Calculated properties

BN adsorbed on the Rh(111) surface | rev-vdW-DF2 | net Bader charge on the adsorbate -0.43 e | work function change on adsorption (one adsorbate per 1.01 nm²) 0.07 eV | highest harmonic wavenumber of the adsorbate 1121 cm-1
CHCHCH2O adsorbed on Co(0001) | rev-vdW-DF2 | net Bader charge on the adsorbate -1.05 e | work function change on adsorption (one adsorbate per 0.85 nm²) -0.66 eV | highest harmonic wavenumber of the adsorbate 2995 cm-1